| crystal | space group | system | theory | computed bandgap energy [eV] |
|---|---|---|---|---|
| HfIn₂ (010) surface | No. 65 | slab thickness = 20.2 Å | rMS-RPBEl | 0.00 |
| Nb₃MoCN₂ (010) surface | No. 71 | slab thickness = 10.9 Å | DFT-HSE06 | 0.00 |